DFT results

Task: estimate the r2SCAN result for VTi₄Th₂Sr₂RbO₁₆ [No. 14].
Answer: theoretical density 5.99 g cm⁻³, energy relative to competing phases 49 meV/atom and atomization energy per atom 6.67 eV per atom

Q: What does r2SCAN give for Mo₂AlLiN₄ [No. 58]?
A: The theoretical density is 6.50 g cm⁻³, the energy relative to competing phases is -40 meV/atom and the atomization energy per atom is 5.49 eV per atom.

Q: What does r2SCAN give for Cu₂HfAs₂ [No. 164]?
A: The theoretical density is 8.93 g cm⁻³, the energy relative to competing phases is 10 meV/atom, the atomization energy per atom is 4.47 eV per atom and the density of states at the Fermi energy is 0.12 per eV per atom.

Task: estimate the LDA result for SnScNaO₄ [No. 26].
Answer: theoretical density 5.17 g cm⁻³

Q: What does r2SCAN give for ScZr2Al [P4/mmm]?
A: The theoretical density is 5.03 g cm⁻³, the energy relative to competing phases is 32 meV/atom, the atomization energy per atom is 5.02 eV per atom and the density of states at the Fermi energy is 1.01 per eV per atom.

Q: What does r2SCAN+rVV10 give for Ga7Se10 [I-4]?
A: The theoretical density is 5.00 g cm⁻³, the energy relative to competing phases is 57 meV/atom and the atomization energy per atom is 3.47 eV per atom.

Task: estimate the r2SCAN result for thallium niobate [No. 160].
Answer: theoretical density 8.27 g cm⁻³, energy relative to competing phases 63 meV/atom and atomization energy per atom 5.65 eV per atom

Task: estimate the r2SCAN result for UB₆O₁₂ [No. 2].
Answer: theoretical density 3.45 g cm⁻³, energy relative to competing phases 32 meV/atom and atomization energy per atom 6.71 eV per atom

Q: What does r2SCAN give for lithium niobate-type magnesium titanate?
A: The theoretical density is 3.92 g cm⁻³, the energy relative to competing phases is 21 meV/atom and the atomization energy per atom is 6.20 eV per atom.
Experiment gives MgTiO3 (R-3) a density of 4 g/cm³.

Task: estimate the r2SCAN result for NbZr₂C₃ [No. 71].
Answer: theoretical density 6.96 g cm⁻³, energy relative to competing phases 7 meV/atom, atomization energy per atom 7.67 eV per atom and density of states at the Fermi energy 0.25 per eV per atom

Task: estimate the r2SCAN+rVV10 result for Bi₈Ni₆Sc₆Y₃CaK₃Se₃ [No. 156].
Answer: theoretical density 6.25 g cm⁻³, energy relative to competing phases 62 meV/atom, atomization energy per atom 4.35 eV per atom and density of states at the Fermi energy 0.14 per eV per atom

Task: estimate the r2SCAN result for AuAg₃₂Li₇F₄₀ [No. 75].
Answer: theoretical density 7.06 g cm⁻³, energy relative to competing phases 37 meV/atom and atomization energy per atom 3.24 eV per atom

Task: estimate the r2SCAN result for Be₂Sr₃Ba₃O₈ [No. 5].
Answer: theoretical density 5.30 g cm⁻³, energy relative to competing phases 23 meV/atom and atomization energy per atom 5.50 eV per atom

Q: What does r2SCAN+rVV10 give for AlPtF₇ [No. 14]?
A: The theoretical density is 5.75 g cm⁻³, the energy relative to competing phases is 45 meV/atom and the atomization energy per atom is 4.29 eV per atom.

Q: What does r2SCAN+rVV10 give for Cs2MnSe2 [P42/m]?
A: The theoretical density is 3.53 g cm⁻³, the energy relative to competing phases is 83 meV/atom and the atomization energy per atom is 3.32 eV per atom.

Q: What does rev-vdW-DF2 give for Mo₃Ta₄TiTe [No. 129]?
A: The theoretical density is 12.30 g cm⁻³, the energy relative to competing phases is 58 meV/atom and the density of states at the Fermi energy is 0.63 per eV per atom.